When a free-standing (001) film of 6 cation layers cut from polar orthorhombic (Pca21) HfO2 (polar axis c, with 2 × (O added as a peroxide) on each face per 26 Å² cell, faces named by its polarization as cut) is calculated with r2SCAN+rVV10 (remark: not checked against measurements), the relative energy of the parent bulk polymorph, referenced to bulk monoclinic P21/c is 44.8 meV per cation. When a freestanding (011)-oriented ZrO2 thin film 8 cation layers thick, cut from the ferroelectric orthorhombic Pca2_1 phase (polar axis c, with 4 H2O taken up on each face per 38 Å² cell) is calculated with PBEsol on r2SCAN+rVV10 geometries (remark: not checked against measurements), the relative energy of the parent bulk polymorph, referenced to bulk monoclinic P21/c is 52.3 meV per cation. We ran r2SCAN+rVV10 on a t-Hf0.5Zr0.5O2 (112) slab in vacuum (P42/nmc, 4 cation layers) (indexed on a 3.6 × 3.6 × 5.2 Å cell, Hf and Zr in alternate planes, bare) (remark: not checked against measurements) and found that its relative energy of the parent bulk polymorph, referenced to bulk monoclinic P21/c is 94.9 meV per cation.